Calculated properties

* Si5Ge3Sn2 (Imm2, No. 44), neutral Si vacancy (VSi) (site 1 of 5), 30-atom cell, from the pure elements: rMS-RPBEl (remark: doubtful: it includes the strain energy of another functional's geometry) defect formation energy 1.64 eV